* diamond(100)-(2×1), with one H on each dimer atom, after replacing 1.0 H per nm² by Br, 1.01 nm² cell: r2SCAN+rVV10 (remark: from a provisional projection) mean ICOHP of the intact C–C back bonds before modification, for surface C bonded to 1 Br of the added atoms -10.08 eV, ⟨ICOHP⟩ of intact C–C backbonds, after modification, surface C with 1 added Br -10.26 eV